Calculated properties

The (10-10) surface of Ge3C (P63mc) (12.5 Å film) was studied in PBEsol, where its work function equals 4.76 eV.

the (001) RuPdSi2 surface (P21) (14.2 Å slab) was studied in HSE06, where its work function equals 4.89 eV.

the (110) RuFe2Ni surface (P4/mmm) (8.4 Å slab) was studied in PBE, where its work function equals 4.78 eV.

Within r2SCAN, the (001) HfPdSi surface (Pnma) (11.3 Å slab) is found to have a work function of 3.86 eV.

Within PBE, a neutral antimony-site vacancy (V_Sb) (site 4 of 4) in a sheet of Sb4AsTe4Br (20-atom simulation cell) (remark: doubtful) is found to have a work function of 4.87 eV.

The (100) surface of Ca2CuO2Cl2 (I4/mmm) (7.7 Å film) was studied in PBEsol, where its work function equals 5.06 eV.

the (100) Sc3CoC4 surface (Immm) (5.1 Å slab) was studied in r2SCAN, where its work function equals 3.95 eV.

Within PBEsol, the (11-20) surface of SrAlGe (P-6m2) (6.4 Å film) (remark: doubtful) is found to have a work function of 3.63 eV.

the (10-11) AuAg2 surface (P-3m1) (7.2 Å slab) was studied in PBE, where its work function equals 4.77 eV.

Within LDA, the (110) NiCu5 surface (C2/m) (9.8 Å slab) is found to have a work function of 4.85 eV.

the (110) PtNi3Al4 surface (P4/mmm) (8.2 Å slab) was studied in PBEsol, where its work function equals 4.79 eV.

A film with its surfaces parallel to the (001) planes of lanthanum dicarbide (about 13 Å thick, with silicon in place of the outermost carbon) was studied in PBEsol, where its work function equals 5.09 eV.

the (11-20) HfAl surface (P-6m2) (10.7 Å slab) was studied in PBEsol, where its work function equals 3.35 eV.

Within optB88-vdW, an atomically thin sheet of InSbTe3 (R3m) (2-layer) is found to have a work function of 4.74 eV.

Within PBEsol, the (001) PdSeS surface (P21/c) (8.4 Å slab) is found to have a work function of 4.90 eV.

Within SCAN, an atomically thin sheet of carbon (R-3m) (3-layer) (remark: doubtful) is found to have a work function of 4.32 eV. In the lab, C (graphene) shows a work function of 4.5 eV (monolayer, neutral graphene).

An atomically thin sheet of CoNiBr4 (C2/m) (layer count 1) was studied in rev-vdW-DF2, where its work function equals 6.06 eV.

Within r2SCAN, the (001) Hf2TiC3 surface (I4/mmm) (13.5 Å slab) (remark: doubtful) is found to have a work function of 4.03 eV.

the (10-10) hcp hafnium surface (8.2 Å slab) was studied in r2SCAN, where its work function equals 3.85 eV. In experiments on Hf (P63/mmc), the work function is 3.53 eV (thermal work function, thermionic).

Within PBE, the (110) NiCu surface (Pm-3m) (10.0 Å slab) is found to have a work function of 4.93 eV.

Within PBE, the (010) ordered W0.2Mo0.8 surface (Fmmm) (6.7 Å slab) is found to have a work function of 4.90 eV.

Within PBEsol, the (0001) LuAl3 surface (P63/mmc) (6.9 Å slab) is found to have a work function of 3.87 eV.

Within PBEsol, a film with its surfaces parallel to the (10-10) planes of PdCrSb2 (ca. 7 Å thick) is found to have a work function of 4.73 eV.

the (111) PdCd3 surface (Pm-3m) (4.8 Å slab) was studied in PBE, where its work function equals 4.21 eV.

An atomically thin sheet of TaNbO2S2 (Cm) (layer count 1) was studied in PBE+D3(BJ), where its work function equals 6.07 eV.

A sheet of PdTiMoS6 (Cm) (2 layers) was studied in PBE+D3(BJ) (remark: doubtful), where its work function equals 5.63 eV.

the (11-20) anti-CdI2-type CTa2 surface (6.2 Å slab) was studied in r2SCAN, where its work function equals 3.56 eV.

Within PBE, the (10-11) surface plane of gray antimony (Sb) (10.8 Å slab) is found to have a work function of 4.51 eV. In the lab, Sb (rhombohedral, R-3m) shows a work function of 4.6 eV.

Within PBE, the (110) Sc2YN3 surface (I4/mmm) (9.3 Å slab) is found to have a work function of 2.92 eV.

The (11-20) surface of PtAg (P-6m2) (4.2 Å film) was studied in PBE, where its work function equals 4.69 eV.

the (100) TaRuO4 surface (Cmmm) (6.4 Å slab) was studied in LDA, where its work function equals 5.14 eV.

the (100) In4GaAs2Bi3 surface (I-4m2) (6.9 Å slab) was studied in LDA, where its work function equals 4.49 eV.